DFT results

Task: estimate the HSE06 (relaxed in HSE06) + transition-state theory with r2SCAN prefactors result for O-vacancy defect in a-In-Ga-Zn-O of metal composition In:Ga:Zn = 10:1:1 (atomic) (177-atom cell, configuration 1) (remark: a learned potential made the glass; not checked against measurements; the highest saddle's energy is only estimated; a lower path may be missing).
Answer: activation energy of the defect's diffusivity (charge +2, 100 to 400 °C) 1.80 eV and log10 of the diffusivity's Arrhenius prefactor in cm²/s (charge +2, 100 to 400 °C) 0.0

Task: estimate the HISS + transition-state theory with r2SCAN prefactors result for H at an interstitial site in amorphous In-Zn oxide (In:Zn = 1:2 at. ratio) (156-atom cell, configuration 3) (remark: a learned potential made the glass; the activation energy is too high, to judge by measurements).
Answer: activation energy of the defect's diffusivity (charge +1, 100 to 400 °C) 1.29 eV and log10 of the diffusivity's Arrhenius prefactor in cm²/s (charge +1, 100 to 400 °C) -0.6

Task: estimate the HISS + transition-state theory with r2SCAN prefactors result for interstitial H in amorphous In-Ga-Sn-Zn oxide (In:Ga:Sn:Zn = 2:1:1:2) (145-atom sample no. 6) (remark: a learned potential made the glass; the activation energy is too high, to judge by measurements on In-Ga-Zn oxides).
Answer: activation energy of the defect's diffusivity (charge +1, 100 to 400 °C) 1.69 eV and log10 of the diffusivity's Arrhenius prefactor in cm²/s (charge +1, 100 to 400 °C) -0.4

Task: estimate the DD-PBE0 + transition-state theory with r2SCAN prefactors result for H at an interstitial site in amorphous In-W oxide (In:W = 14:1 at. ratio) (averaged over samples) (remark: a learned potential made the glass; the activation energy is too high, to judge by measurements on In-Ga-Zn oxides).
Answer: activation energy of the defect's diffusivity (charge +1, 100 to 400 °C) 1.23 eV

Q: What does DD-PBE0 + transition-state theory with r2SCAN prefactors give for hydrogen interstitial defect in amorphous In-Sn-Zn oxide of metal composition In:Sn:Zn = 1:1:1 (150-atom cell, configuration 6) (remark: a learned potential made the glass; the activation energy is too high, to judge by measurements on In-Ga-Zn oxides)?
A: The activation energy of the defect's diffusivity (charge +1, 100 to 400 °C) is 1.40 eV and the log10 of the diffusivity's Arrhenius prefactor in cm²/s (charge +1, 100 to 400 °C) is -1.1.

Q: What does HSE06 (relaxed in HSE06) + transition-state theory with r2SCAN prefactors give for O-vacancy defect in a-In-Ga-Zn-O of metal composition In:Ga:Zn = 3:1:1 (atomic) (168-atom cell, configuration 7) (remark: a learned potential made the glass; not checked against measurements; the highest saddle's energy is only estimated; corrected for the glass's own relaxation)?
A: The activation energy of the defect's diffusivity (charge +2, 100 to 400 °C) is 1.15 eV and the log10 of the diffusivity's Arrhenius prefactor in cm²/s (charge +2, 100 to 400 °C) is -0.5.

Task: estimate the r2SCAN + transition-state theory result for H at an interstitial site in amorphous In-Sn oxide (In:Sn = 5:1 at. ratio) (155-atom cell, configuration 5) (remark: a learned potential made the glass; the activation energy is too high, to judge by measurements on In-Ga-Zn oxides).
Answer: activation energy of the defect's diffusivity (charge +1, 100 to 400 °C) 1.29 eV and log10 of the diffusivity's Arrhenius prefactor in cm²/s (charge +1, 100 to 400 °C) -2.3

Q: What does r2SCAN + transition-state theory give for H at an interstitial site in amorphous Sn-Zn oxide (Sn:Zn = 1:2 at. ratio) (154-atom cell, configuration 4) (remark: a learned potential made the glass; the activation energy is too high, to judge by measurements on In-Ga-Zn oxides)?
A: The activation energy of the defect's diffusivity (charge +1, 100 to 400 °C) is 1.01 eV and the log10 of the diffusivity's Arrhenius prefactor in cm²/s (charge +1, 100 to 400 °C) is -2.2.

Task: estimate the HSE06 (relaxed in HSE06) + transition-state theory with r2SCAN prefactors result for H at an interstitial site in amorphous In-Si oxide (In:Si = 5:1 at. ratio) (155-atom cell, configuration 2) (remark: a learned potential made the glass; the activation energy is too high, to judge by measurements on In-Ga-Zn oxides).
Answer: activation energy of the defect's diffusivity (charge +1, 100 to 400 °C) 1.26 eV and log10 of the diffusivity's Arrhenius prefactor in cm²/s (charge +1, 100 to 400 °C) -1.4

Task: estimate the HSE06 (relaxed in HSE06) + transition-state theory with r2SCAN prefactors result for H at an interstitial site in amorphous In-Ti oxide (In:Ti = 5:1 at. ratio) (155-atom cell, configuration 5) (remark: a learned potential made the glass; the activation energy is too high, to judge by measurements on In-Ga-Zn oxides).
Answer: activation energy of the defect's diffusivity (charge +1, 100 to 400 °C) 1.29 eV and log10 of the diffusivity's Arrhenius prefactor in cm²/s (charge +1, 100 to 400 °C) -0.7

Task: estimate the DD-PBE0 + transition-state theory with r2SCAN prefactors result for H at an interstitial site in a-SnO₂ (156-atom cell, configuration 4) (remark: a learned potential made the glass; the activation energy is too high, to judge by measurements on In-Ga-Zn oxides).
Answer: activation energy of the defect's diffusivity (charge +1, 100 to 400 °C) 1.20 eV and log10 of the diffusivity's Arrhenius prefactor in cm²/s (charge +1, 100 to 400 °C) -1.9